Computed values

DFT-PBEsol predicts that Fe3Ni (P2/m) (+2% uniaxial deformation along [100]) has a near-Fermi-level density of states (DOS, window half-width ≈ 0.2 eV) of 0.985 states/eV per atom, a Fermi velocity averaged over the Fermi surface of 2.713 10⁵ m/s, a spin polarization ratio near the Fermi energy of -42.67 %, a maximum spin magnetic moment on a single atom of 2.488 μ_B, a total energy per atom referenced to zero strain of 4.168 meV atom⁻¹ and a tension-positive uniaxial stress of 6.437 GPa.